Calculated properties

Crystal, Symmetry, System, Functional, Vacuum work function [eV]
VNiGa, P63/mmc, "(11-20) surface, 8.2 Å film", WC, 4.96
(101̄0)-oriented rhombohedral AlCu₂IrSc₄ surface, #166, 4.0 Å film, HISS, 3.21
Ru₃Sc₄Si, -, "(110) film, about 9 Å thick (on the ordered crystal's own axes), with Os for the outermost Ru", DFT (r2SCAN), 4.34
FePtPdNi, I-4m2, "(100) surface, 5.7 Å film", hybrid DFT (HSE06), 4.61